Computed values

| Crystal | Space group | System | Method | Remark | Result |
|---|---|---|---|---|---|
| gas-phase reaction MoO2Br2 + cyclo[CH2SiH2CH2SiH2] → MoO2(CH2SiH2CH2SiH2Br)Br | - | second reactant: a molecular model of a carbosilane ring of two Si; surface modeled: a low-k organosilicate | ωB97X-D3(BJ) | the new group bends back onto the metal, which a surface may not allow | Mo-Br distance (broken bond, in the product) 3.45 Å; Mo-Br Mayer bond order (broken bond, in the product) 0.12; Mo-C distance (new bond in the product) 2.08 Å; Mo-C Mayer bond order (new bond in the product) 1.02; Si-Br distance (new bond in the product) 2.24 Å; Si-Br Mayer bond order (new bond in the product) 1.06 |
| free-standing (011) slab of polar orthorhombic (Pca21) Hf0.5Zr0.5O2 with 8 cation layers | - | polar axis c, Hf and Zr in alternate planes, at +3% biaxial strain, bare, faces named by its polarization as cut | r2SCAN on r2SCAN+rVV10 geometries | not checked against measurements | energy of the equally strained crystal that it was cut from relative to the bulk monoclinic (P21/c) phase without strain 106.9 meV per cation |
| V_O defect in a stack of a-Al2O3 sandwiched between Ru(0001) electrodes | - | in a-Al2O3, 5.5 Å from the outermost atomic plane of the electrode at interface 2, coordinated by 3 Al, 10.5×10¹³ cm⁻² | LAK | one site in one model | number of Bader electrons that the electrode gains from the defect 1.37 |
| near-interface oxygen vacancy in a-HfO2/a-InGaZn4O7 | - | 1.8 Å into the amorphous InGaZn4O7 from interface 1, total charge +2, reaction: H in the O vacancy + H on a nearby anion → the vacancy + H2 | HISS + transition-state theory with a kT/h prefactor | one path at one site in one model; the reactants have a lower arrangement; not checked against measurements | log10 of the zero-point-corrected forward rate per second (at 125 °C) -0.6; log10 of the zero-point-corrected forward rate per second (at 400 °C) 5.2 |
| silicon nitride | #176 | β-Si3N4 structure, (01-10)[2-1-10] shear, other stress components relaxed | r²SCAN | - | true shear stress (at 1.4% shear strain) 1.71 GPa; true shear stress (at 3.5% shear strain) 4.29 GPa; true shear stress (at 7% shear strain) 8.62 GPa; true shear stress (at 10.5% shear strain) 12.9 GPa; true shear stress (at 14% shear strain) 17.0 GPa; true shear stress (at 17.5% shear strain) 20.5 GPa |
| amorphous In-Ga-Zn oxide (In:Ga:Zn = 1:1:4) | - | 13 O atoms (those within 4 Å of the defect) at an O vacancy holding one H (charge +1; as H on metal; the missing O was bonded to 4 Zn; nearest metals Zn at 2.0 Å, Zn at 2.0 Å, Zn at 2.0 Å, Zn at 3.0 Å and Zn at 3.4 Å) | r²SCAN | not checked against measurements; a learned potential made the glass; without the cell's charged background, about 0.2 eV higher per unit of positive charge | mean initial-state O 1s binding-energy shift (relative to the same atoms without the defect) 0.06 eV |
| the intermediate in the aqueous oxidation of the Si-Si bond of Si(SiH3)2(OH)-SiH3 (a cluster model of silicon) by ClO⁻ | - | 3 further explicit waters, etchant at 1 mol/L, multistep oxidation; at this point: with the bond whole | ωB97M-V/SMD//B3LYP-D4 | - | Si-Si Wiberg bond order (bond to the leaving group) 0.90; intrinsic atomic orbital charge on the central Si 0.45 e; intrinsic atomic orbital charge on the leaving Si 0.49 e |
| gas-phase ligand-exchange reaction HfCl4 + Al(CH3)3 → Hf(CH3)Cl3 + Al(CH3)2Cl | - | - | PW6B95-D3(BJ)//ωB97X-D3(BJ) | not checked against measurements | reaction enthalpy at 298 K 13.0 kJ/mol |
| a-In-Zn-O (cation ratio In:Zn = 1:3) | - | Zn atom (with a share of the trapped electrons; neighbours O at 2.01, 2.01 and 2.12 Å; nearest metal Zn at 2.44 Å; 4.29 Å from the defect) at interstitial H (charge -1; as a hydroxyl; nearest metals Zn at 2.2 Å, Zn at 2.4 Å, Zn at 2.4 Å, In at 2.6 Å and Zn at 2.7 Å) | r²SCAN | a learned potential made the glass; it may ionize in a larger cell; metals trap two of the electrons, and in HSE06 such forms are almost never as stable as charge +1; includes a lasting rearrangement of the glass | gain of s electrons in the atom's sphere (relative to the same atom without the defect) 0.08 |
| (21-32) twin interface in WC with the WC-type structure | - | - | r²SCAN | not checked against measurements | work of separation to the crystal's plain, relaxed faces 5.05 J/m²; work of cleaving the perfect crystal on the boundary's planes 8.73 J/m² |
| InGaZnO4 (amorphous, low density, 4.75 g/cm³) | - | 10 non-hydroxyl O atoms (those within 4 Å of the defect) at interstitial H (charge -1; as a hydroxyl; nearest metals Zn at 2.4 Å, In at 2.5 Å, Zn at 2.5 Å, Zn at 2.9 Å and Ga at 3.1 Å) | r²SCAN | not checked against measurements; a learned potential made the glass; metals trap two of the electrons, and in HSE06 such forms are almost never as stable as charge +1; without the cell's charged background, about 0.2 eV higher per unit of positive charge | mean initial-state O 1s binding-energy shift (relative to the same atoms without the defect) 0.04 eV |
| reaction Hf(N(CH3)2)2(NH2)* → Hf(HN(CH3)2)(N(CH3)2)(NH)* on Hf/N-terminated HfN(100) | - | - | optB88-vdW//rev-vdW-DF2 | the same calculation in rev-vdW-DF2 missed its lab check; the program warned about an electronic state | activation barrier from the adsorbed reactant 1.17 eV |